Compound	Symmetry	Case	Theory	Result	lab value
TiWS2Te2	P-6m2	-	rVV10	lowest optical phonon at the zone centre (negative if imaginary) 30.00 cm⁻¹	-
Ca3Ta2O8	C2/m	-	r2SCAN	lowest optical phonon at the zone centre (negative if imaginary) 47.50 cm⁻¹; mean electronic relative permittivity 3.350; long-wavelength refractive index (mean over directions) 1.830	-
wurtzite aluminum phosphide	P63mc	-	r2SCAN	lowest optical phonon at the zone centre (negative if imaginary) 111.7 cm⁻¹; mean lattice thermal conductivity at 300 K 96.75 W/(m K); lattice thermal conductivity across the c axis at 300 K 99.45 W/(m K); lattice thermal conductivity along the c axis at 300 K 91.33 W/(m K); mean lattice thermal conductivity at 300 K with a single isotope of each element 96.75 W/(m K)	AlP (cubic, F-43m): thermal conductivity = 92 W/(m K); AlP (zincblende, F-43m): thermal conductivity = 0.9 W/(cm K)
Zr2BC	Amm2	-	r2SCAN	lowest optical phonon at the zone centre (negative if imaginary) 200.7 cm⁻¹	-
ZrSc3Mo6Cr2	R3m	-	PBEsol	lowest optical phonon at the zone centre (negative if imaginary) 92.81 cm⁻¹	-
VSe2 (vanadium diselenide)	R3m	at 3 GPa	r2SCAN+D3(BJ)	lowest optical phonon at the zone centre (negative if imaginary) 136.8 cm⁻¹	-
CsRb2YI6	R3	-	SOGGA	lowest optical phonon at the zone centre (negative if imaginary) 23.28 cm⁻¹; mean electronic relative permittivity 3.116; long-wavelength refractive index (mean over directions) 1.765; birefringence (extraordinary less ordinary index) 0.000	-
La2EuCaMg2	I4/mmm	-	r2SCAN	lowest optical phonon at the zone centre (negative if imaginary) 45.25 cm⁻¹	-